compound, symmetry, system, theory, remark, result
KNa5(C2O4)3, P-1, "(-131) surface, another cut", r2SCAN+rVV10, -, surface formation energy 0.48 J/m^2
WMo, Cmmm, (131) surface, r2SCAN, -, surface formation energy 3.43 J/m^2
Ba8Hf6O19, P4/mmm, -, r2SCAN, -, formation enthalpy -3.48 eV per atom
orthorhombic KNd12Co12Si12, Cmmm, -, r2SCAN+rVV10, 4f moments left out, "largest atomic magnetic moment 0.78 μ_B; magnetic polarization J 0.00 T; Fermi-level spin polarization magnitude 0.00 %; lowest energy among non-FM spin configurations, referenced to FM -11 meV per magnetic atom"